InGaZnO₄ in a low-density amorphous state at 5.53 g/cm³, O atom (bonded to 1 In, 1 Ga and 2 Zn; 3.31 Å from the defect) at an O vacancy holding two H (charge 0; as two H on metals; the missing O was bonded to 3 In and 1 Ga; nearest metals Ga at 1.9 Å, In at 2.3 Å, In at 2.4 Å, In at 2.8 Å and In at 3.6 Å) | r²SCAN (remark: such values missed their lab check; a learned potential made the glass; includes a lasting rearrangement of the glass) | ¹⁷O NMR quadrupolar coupling parameter C_Q: 3.57 MHz | EFG tensor asymmetry: 0.41